Within HSE06+D3(BJ), Bi₃SbS₄Te₂ in Cm, No. 8 is found to have a directional harmonic mean hole mass ⟨1/mh*⟩⁻¹ of 0.330 mₑ and a highest zone-center phonon frequency of the computed cell of 261.4 cm⁻¹.